Task: estimate the HSE06 result for CoGe2Ir (space group Pmn2_1) (-2% strain applied along the [010] axis) (remark: doubtful: it relaxed to a cell whose proportions differ from the given one's by over 8%).
Answer: average volume per atom 13.9 Å³ per atom

Task: estimate the PBEsol result for Ge3Si7 (space group Imm2).
Answer: average volume per atom 20.8 Å³ per atom

Task: estimate the MACE-MPA-0 (machine-learned potential) result for BrCaCsI3K (space group Imm2).
Answer: average volume per atom 47.6 Å³ per atom

Task: estimate the r2SCAN result for F2HNa3 (space group Immm) (-0.8% strain applied along the [001] axis).
Answer: average volume per atom 12.5 Å³ per atom